Computed values

1. Si (Fd-3m), ordered alloy with Pb on 1 of 16 Si sites, neutral Si15Pb cell of symmetry F-43m: r2SCAN (remark: good to about 1 Å³) volume change per Pb atom relative to the pure host 15.6 Å³